PBE0-D3(BJ)/SMD//B3LYP-D4 predicts that the aqueous cleavage of the Si-N bond of SiF3-NHSiF3 (a cluster model of silicon nitride) by HF2⁻ (3 further explicit waters, etchant at 1 mol/L, associative path) (remark: this method missed its lab check; the change with temperature is unreliable; ωB97M-V's Si-N barriers are far below those from measured etch rates) has a log10 of the Eyring rate per bond in s⁻¹ (80 °C, 1 mol/L of etchant) of 6.5.

ωB97M-V/C-PCM//B3LYP-D4 predicts that the aqueous hydrolysis of the Si-O bond of the silicon cluster model SiH₂(SiH₃)-OH (neat H₂O, associative path, 3 added explicit H₂O) (remark: this method missed its lab check; the change with temperature is unreliable) has a log10 of the Eyring rate per bond in s⁻¹ (80 °C, in pure water) of -3.9 and a log10 of the Eyring rate per bond in s⁻¹ (160 °C, in pure water) of -2.4.

ωB97M-V/C-PCM//B3LYP-D4 predicts that the Si-N bond-breaking reaction in wet etching of silicon nitride (modeled as a Si(NHSiH₃)F₂-NHSiH₃ cluster) by aqueous OH⁻ with N(CH₃)₄⁺ (explicit solvation by 3 extra waters, 1 molar etchant in preassociated form, associative channel) (remark: this method missed its lab check; the change with temperature is unreliable; ωB97M-V's Si-N barriers are far below those from measured etch rates) has a log10 of the Eyring rate per bond in s⁻¹ (80 °C, 1 mol/L of preassociated etchant) of 4.8.

ωB97M-V/C-PCM//B3LYP-D4 predicts that the aqueous cleavage of the In-O bond of In(OH)2(H2O)-OIn(OH)2(H2O) (a cluster model of In2O3) by two HF (3 further explicit waters, etchant at 1 mol/L, its parts already together, a path on which the metal first binds the new group) (remark: this method missed its lab check; the metal has fewer neighbors than in many solids, so may react far more easily than its film; the metal may hold too few waters; ωB97M-V's barriers on metals are below measured ones; forms with a further bridge, which can be much lower, were left out) has a log10 of the Eyring rate per bond in s⁻¹ (25 °C, 1 mol/L of preassociated etchant) of 4.3.

PBE0-D3(BJ)/SMD//B3LYP-D4 gives the aqueous cleavage of the Si-N bond of Si(NH2)2(OH)-NHSiH3 (a cluster model of silicon nitride) by H3PO4 (3 further explicit waters, etchant at 1 mol/L, associative path) (remark: this method missed its lab check; the change with temperature is unreliable; probably overstates the barrier, as another protonated group would leave first; ωB97M-V's Si-N barriers are far below those from measured etch rates) a log10 of the Eyring rate per bond in s⁻¹ (80 °C, 1 mol/L of etchant) of 4.9 and a log10 of the Eyring rate per bond in s⁻¹ (160 °C, 1 mol/L of etchant) of 6.2.

r2SCAN-D4/SMD//B3LYP-D4 predicts that Si–O bond cleavage in Si(OH)₂F-OSi(OH)₃ (a cluster model of SiO₂) by HF₂⁻ in aqueous solution (6 additional explicit water molecules, 1 M etchant, associative mechanism) (remark: this method missed its lab check; the change with temperature is unreliable) has a log10 of the Eyring rate per bond in s⁻¹ (80 °C, 1 mol/L of etchant) of 6.5.

LC-ωPBE-D3(BJ)/SMD//B3LYP-D4 gives the aqueous oxidation of the Si-Ge bond of SiH2(GeH3)-GeH3 (a cluster model of SiGe) by Cl2 (3 further explicit waters, etchant at 1 mol/L, one-step oxidation) (remark: this method missed its lab check; the change with temperature is unreliable; ωB97M-V's barriers for Ge and SiGe are far above those from measured etch rates) a log10 of the Eyring rate per bond in s⁻¹ (80 °C, 1 mol/L of etchant) of -6.4.

r2SCAN-D4/SMD//B3LYP-D4 gives the aqueous HfF₃-OHf(OH)₃ + HF + H₃O⁺ reaction (Hf–O cleavage, HfO₂ cluster model) (extra explicit H2O: 3, etchant: 1 mol/L, preassociated, pathway: metal binds incoming ligand first) (remark: this method missed its lab check; the change with temperature is unreliable; the metal has fewer neighbors than in many solids, so may react far more easily than its film; the metal may hold too few waters; ωB97M-V's barriers on metals are below measured ones; forms with a further bridge, which can be much lower, were left out) a log10 of the Eyring rate per bond in s⁻¹ (80 °C, 1 mol/L of preassociated etchant) of 6.4.